Calculated properties

r²SCAN gives CeAuAl in Pnma (remark: metallic, and in good metals electrons carry most of the heat) a bulk-to-shear modulus ratio of 2.46, a longitudinal wave speed cL of 3.61 km/s, a vt of 1.86 km/s, an average acoustic velocity of 2.08 km/s, a Debye temperature (ΘD) of 219 K and a lower limit of lattice thermal conductivity of 0.51 W m⁻¹ K⁻¹.
r²SCAN gives tetragonal Co2Ni4Ga2C in P4/mmm (remark: metallic, and in good metals electrons carry most of the heat) a bulk-to-shear modulus ratio of 2.06, a longitudinal wave speed cL of 6.21 km/s, a vt of 3.37 km/s, an average acoustic velocity of 3.76 km/s, a Debye temperature (ΘD) of 509 K and a lower limit of lattice thermal conductivity of 1.5 W m⁻¹ K⁻¹.
r²SCAN predicts that orthorhombic CrAsS in Pca21 has a bulk-to-shear modulus ratio of 1.48, a longitudinal wave speed cL of 6.14 km/s, a vt of 3.66 km/s, an average acoustic velocity of 4.05 km/s, a Debye temperature (ΘD) of 464 K and a lower limit of lattice thermal conductivity of 1.1 W m⁻¹ K⁻¹.
r2SCAN+rVV10 gives rhombohedral MgMnSe2 in R3m a bulk-to-shear modulus ratio of 3.37, a longitudinal wave speed cL of 4.35 km/s, a vt of 2.01 km/s, an average acoustic velocity of 2.26 km/s, a Debye temperature (ΘD) of 229 K and a lower limit of lattice thermal conductivity of 0.54 W m⁻¹ K⁻¹.
r²SCAN gives orthorhombic CaPtSn in Pnma (remark: metallic, and in good metals electrons carry most of the heat) a bulk-to-shear modulus ratio of 2.84, a longitudinal wave speed cL of 3.86 km/s, a vt of 1.89 km/s, an average acoustic velocity of 2.12 km/s, a Debye temperature (ΘD) of 224 K and a lower limit of lattice thermal conductivity of 0.53 W m⁻¹ K⁻¹.
r²SCAN gives CaHf4N6 in Cmcm a bulk-to-shear modulus ratio of 1.68, a longitudinal wave speed cL of 5.93 km/s, a vt of 3.42 km/s, an average acoustic velocity of 3.79 km/s, a Debye temperature (ΘD) of 485 K and a lower limit of lattice thermal conductivity of 1.3 W m⁻¹ K⁻¹.
r²SCAN gives K3TbSi2O7 in P63/mcm a bulk-to-shear modulus ratio of 1.94, a longitudinal wave speed cL of 6.68 km/s, a vt of 3.69 km/s, an average acoustic velocity of 4.12 km/s, a Debye temperature (ΘD) of 490 K and a lower limit of lattice thermal conductivity of 1.3 W m⁻¹ K⁻¹.
r²SCAN predicts that tetragonal SrAu3Al4 in P4/mmm (remark: metallic, and in good metals electrons carry most of the heat) has a bulk-to-shear modulus ratio of 2.46, a longitudinal wave speed cL of 4.14 km/s, a vt of 2.13 km/s, an average acoustic velocity of 2.38 km/s, a Debye temperature (ΘD) of 261 K and a lower limit of lattice thermal conductivity of 0.63 W m⁻¹ K⁻¹.